compound & space group & case & method & remark & result \\
\hline
2H-MoSe2 & P63/mmc & interstitial As & HSE06 & a lower state may be missing; a charge may not be stable; this method missed its lab check & transition level above valence band (+3/+2) 0.02 eV; transition level below conduction band (+3/+2) 1.39 eV; transition level above valence band (+2/0) 0.21 eV; transition level below conduction band (+2/0) 1.20 eV \\
alpha-quartz silicon dioxide & - & As$_{\mathrm{Si}}$–H$_{\mathrm{i}}$ complex, total magnetization (μB): 1 for q = -1, 0 for q = -2, metastable minimum for q = -2 & r2SCAN & it has rearranged away from the named sites; one charge is never the lowest (negative U); the pair isn't bound at some charges; one charge would lose its carrier to a band; this method missed its lab check & transition level above valence band (-1/-2) 6.64 eV; transition level below conduction band (-1/-2) -0.04 eV \\
substitutional defect P_Se in an unsupported GaSe sheet one monolayer thick & - & - & r2SCAN+rVV10 + SOC & such values missed their lab check & transition level above valence band (+1/0) -0.01 eV; transition level below conduction band (+1/0) 2.58 eV; transition level relative to the vacuum level (+1/0) -6.07 eV; transition level above valence band (0/-1) 0.95 eV; transition level below conduction band (0/-1) 1.62 eV; transition level relative to the vacuum level (0/-1) -5.11 eV \\
β-Si3N4 & P63/m & Cr on Si's site, in its lowest form at each charge & HSE06 & not checked against measurements & transition level above valence band (-1/-2) 4.18 eV; pressure coefficient of the transition level's height above the valence band (-1/-2) 24 meV/GPa; pressure coefficient of the transition level's depth below the conduction band (-1/-2) -10 meV/GPa \\
orthorhombic HfZrO$_4$ (HZO) & Cmmm & Ta$_{\mathrm{i}}$ & r2SCAN with HSE06 band edges & a lower state may be missing; spin-orbit coupling matters here, and is left out; less sure for a partly filled d or f shell; the carriers may be the host's own; a charge may not be stable; the host's gap may be too narrow & transition level above valence band (-1/-2) 4.87 eV; transition level below conduction band (-1/-2) 0.43 eV; transition level above valence band (-2/-3) 5.00 eV; transition level below conduction band (-2/-3) 0.30 eV \\
wurtzite zinc(II) oxide & - & N$_{\mathrm{i}}$, net spin moment: 0 μB for charge +3, 1 μB for charge +2 & r2SCAN & the same atoms are lower as another defect; one charge is never the lowest (negative U); one charge would lose its carrier to a band; this method missed its lab check & transition level above valence band (+3/+2) -0.19 eV; transition level below conduction band (+3/+2) 1.45 eV \\
Ti substituting for B in free-standing single-layer h-BN & - & - & r2SCAN+rVV10 & the electrons may not be bound; such values missed their lab check & transition level above valence band (0/-1) 4.58 eV; transition level relative to the vacuum level (0/-1) -1.46 eV \\
Ti adsorbed on free-standing monolayer 1T-SnSe$_2$ & - & - & r2SCAN+rVV10 & depends on the cell's size; a carrier spreads over the cell; such values missed their lab check & transition level above valence band (+2/+1) 0.18 eV; transition level below conduction band (+2/+1) 0.92 eV; transition level relative to the vacuum level (+2/+1) -6.15 eV \\
H-adatom defect on free-standing monolayer SnSe in the puckered phase & - & - & r2SCAN+rVV10 + SOC & such values missed their lab check & transition level above valence band (+1/-1) 0.64 eV; transition level below conduction band (+1/-1) 0.66 eV; transition level relative to the vacuum level (+1/-1) -4.00 eV \\
interstitial O in amorphous InGaZnO4 (cooled at 270 K/ps) & - & at a site where it rests at charge 0 as a peroxide ion, with O bonded to Ga at 1.98 Å, Ga at 2.12 Å, and O bonded to In at 2.09 Å, In at 2.22 Å & HSE06 (relaxed in HSE06) & a learned potential made the glass; not checked against measurements, and a related check on crystals missed; one site in one model & transition level above valence band (0/-2) 1.12 eV \\
Ag substituting for Sn in free-standing monolayer 1T-SnS$_2$ & - & - & HSE06 & the defect holds the carrier little better than the perfect sheet does; the same atoms are lower as another defect; such values missed their lab check & transition level above valence band (+2/+1) -0.26 eV; transition level below conduction band (+2/+1) 2.79 eV; transition level relative to the vacuum level (+2/+1) -7.71 eV \\
WTe$_2$ (2H, freestanding monolayer) with an in-plane pair of adjacent V_Te defects & - & - & r2SCAN+rVV10 + SOC & such values missed their lab check & transition level above valence band (+1/0) -0.45 eV; transition level below conduction band (+1/0) 1.31 eV; transition level relative to the vacuum level (+1/0) -5.04 eV; transition level above valence band (0/-1) 0.40 eV; transition level below conduction band (0/-1) 0.46 eV; transition level relative to the vacuum level (0/-1) -4.19 eV \\
α-aluminium oxide & - & Ca$_{\mathrm{Al}}$, net spin moment: 3 μB for charge +2, 2 μB for charge +1 & HSE06 & the spin is unsure & transition level above valence band (+2/+1) 0.28 eV; transition level below conduction band (+2/+1) 7.83 eV \\
Au adsorbed on free-standing monolayer 1T-PtSe$_2$ & - & - & HSE06 & such values missed their lab check & transition level above valence band (+1/0) 0.68 eV; transition level below conduction band (+1/0) 1.29 eV; transition level relative to the vacuum level (+1/0) -5.45 eV \\
c-silicon & - & Ga$_{\mathrm{Si}}$–Ga$_{\mathrm{Si}}$ complex, minimum-energy configuration at every charge state & DD-r2SCAN & the pair may not be bound & transition level above valence band (-1/-2) 0.87 eV; pressure coefficient of the transition level's height above the valence band (-1/-2) -5 meV/GPa; pressure coefficient of the transition level's depth below the conduction band (-1/-2) -12 meV/GPa \\
alpha-gallium(III) nitride & - & Pt$_{\mathrm{i}}$ & r2SCAN with HSE06 band edges & a lower state may be missing; spin-orbit coupling matters here, and is left out; less sure for a partly filled d or f shell; a charge may not be stable; an unsure finite-size correction; the host's gap may be too narrow & transition level above valence band (+4/+2) 0.06 eV; transition level below conduction band (+4/+2) 3.15 eV \\
hexagonal lanthanum(III) oxide & - & Sn$_{\mathrm{La}}$, minimum-energy configuration at every charge state & r2SCAN & not checked against measurements & transition level above valence band (+1/-1) 2.24 eV; pressure coefficient of the transition level's height above the valence band (+1/-1) 10 meV/GPa; pressure coefficient of the transition level's depth below the conduction band (+1/-1) -8 meV/GPa \\
Y_W defect in a free-standing 2H-WS$_2$ monolayer & - & - & dielectric-dependent range-separated hybrid r2SCAN & such values missed their lab check & transition level above valence band (+1/0) 0.27 eV; transition level below conduction band (+1/0) 2.66 eV; transition level relative to the vacuum level (+1/0) -6.16 eV; transition level above valence band (0/-1) 1.27 eV; transition level below conduction band (0/-1) 1.65 eV; transition level relative to the vacuum level (0/-1) -5.16 eV \\
N_Zr in free-standing monolayer β-ZrNCl & - & - & r2SCAN+rVV10 & one charge is never the lowest in HSE06 (negative U); such values missed their lab check & transition level above valence band (+1/0) 1.34 eV; transition level below conduction band (+1/0) 0.85 eV; transition level relative to the vacuum level (+1/0) -5.60 eV; transition level above valence band (0/-1) 0.81 eV; transition level below conduction band (0/-1) 1.38 eV; transition level relative to the vacuum level (0/-1) -6.14 eV \\
zinc blende silicon carbide & - & Co$_{\mathrm{i}}$ & r2SCAN with HSE06 band edges & a lower state may be missing; less sure for a partly filled d or f shell; a charge may not be stable; an unsure finite-size correction & transition level above valence band (+3/+2) 0.18 eV; transition level below conduction band (+3/+2) 2.05 eV \\
monoclinic ScAl$_7$N$_8$ & Cm & Mg$_{\mathrm{i}}$, ordered alloy & DD-RSH-CAM & a lower state may be missing; the carriers may be the host's own; this method missed its lab check & transition level above valence band (+2/+1) 5.21 eV; transition level below conduction band (+2/+1) 0.81 eV \\
C-type yttrium(III) oxide & - & F$_{\mathrm{O}}$–N$_{\mathrm{O}}$ complex, minimum-energy configuration at every charge state & DD-r2SCAN & the pair may not be bound; not checked against measurements & transition level above valence band (+3/+1) 2.05 eV; pressure coefficient of the transition level's height above the valence band (+3/+1) -11 meV/GPa; pressure coefficient of the transition level's depth below the conduction band (+3/+1) 40 meV/GPa \\
monoclinic HfO2 & P21/c & Au on Hf's site & G₀W₀@r2SCAN + r2SCAN relaxation energies & spin-orbit coupling matters here, and is left out; less sure for a partly filled d or f shell; a charge may not be stable; the host's gap may be too narrow; not converged with the cell's size; not checked against measurements & transition level above valence band (-1/-2) 3.28 eV; transition level above valence band (-2/-3) 3.41 eV \\
monoclinic ZrO2 & P21/c & Re on Zr's site, net spin 3 μB at charge 0 and 2 μB at charge -1 & HISS & this method missed its lab check & transition level above valence band (0/-1) 5.24 eV; transition level below conduction band (0/-1) 0.89 eV \\
a vacancy of S in free-standing monolayer MoS2 (2H) under 2% biaxial tension & - & - & rev-vdW-DF2 & such values missed their lab check & transition level above valence band (0/-1) 1.36 eV; transition level below conduction band (0/-1) -0.05 eV; transition level relative to the vacuum level (0/-1) -4.70 eV \\
C_S in free-standing monolayer Janus 2H-MoSSe & - & - & HSE06 & such values missed their lab check & transition level above valence band (+1/0) -0.13 eV; transition level below conduction band (+1/0) 2.24 eV; transition level relative to the vacuum level (+1/0) -6.20 eV; transition level above valence band (0/-1) 1.51 eV; transition level below conduction band (0/-1) 0.60 eV; transition level relative to the vacuum level (0/-1) -4.56 eV \\
quartz-type germanium oxide & - & Ga$_{\mathrm{Ge}}$ & HSE06 & the host's gap may be too narrow; not checked against measurements & transition level above valence band (0/-1) 1.62 eV; transition level below conduction band (0/-1) 4.24 eV \\
rutile titania & P4$_2$/mnm & Au$_{\mathrm{Ti}}$ & G₀W₀@r2SCAN + r2SCAN relaxation energies & spin-orbit coupling matters here, and is left out; less sure for a partly filled d or f shell; a charge may not be stable; the host's gap is unsure; not converged with the cell's size; not checked against measurements & transition level above valence band (-1/-2) 2.10 eV; transition level above valence band (-2/-3) 2.32 eV \\
cubic dysprosium(III) oxide & - & Mo$_{\mathrm{i}}$ & DD-RSH-CAM & a lower state may be missing; less sure for a partly filled d or f shell; the host's gap may be too wide; this method missed its lab check & transition level above valence band (+2/+1) 4.23 eV; transition level below conduction band (+2/+1) 2.51 eV; transition level above valence band (+1/0) 5.31 eV; transition level below conduction band (+1/0) 1.42 eV \\
monoclinic YAl$_3$N$_4$ & Cm & Co$_{\mathrm{Y}}$, ordered alloy & HSE06 & less sure for a partly filled d or f shell; the host's gap may be too narrow; this method missed its lab check & transition level above valence band (+1/0) 0.58 eV; transition level below conduction band (+1/0) 3.16 eV; transition level above valence band (0/-1) 1.94 eV; transition level below conduction band (0/-1) 1.80 eV \\
w-aluminum nitride & - & Cr$_{\mathrm{Al}}$, minimum-energy configuration at every charge state & DD-r2SCAN & not checked against measurements & transition level above valence band (0/-1) 4.12 eV; pressure coefficient of the transition level's height above the valence band (0/-1) 21 meV/GPa; pressure coefficient of the transition level's depth below the conduction band (0/-1) 23 meV/GPa \\
orthorhombic Si$_2$ON$_2$ (disilicon dinitride oxide) & Cmc2$_1$ & Mg$_{\mathrm{Si}}$ & r2SCAN with HSE06 band edges + a polaron self-interaction correction & an unsure finite-size correction; a charge may not be stable; the host's gap may be too narrow; the carriers probably lie mostly on the host's atoms & transition level above valence band (-1/-2) 2.51 eV; transition level below conduction band (-1/-2) 4.11 eV \\